Computed values

With LAK on r²SCAN geometries, we obtain for an O atom (bonded to 3 Ga; 2.79 Å from the defect) at an O vacancy holding one H (charge +1; as H on metal; the missing O was bonded to 1 In, 1 Ga and 1 Zn; nearest metals Zn at 1.9 Å, In at 2.1 Å, Ga at 2.7 Å, Zn at 3.4 Å and Zn at 3.4 Å) in a-InGaZnO4 at a low density of 5.53 g/cm³ (remark: such values missed their lab check; a learned potential made the glass; includes a lasting rearrangement of the glass) a quadrupole coupling C_Q of ¹⁷O of -3.29 MHz.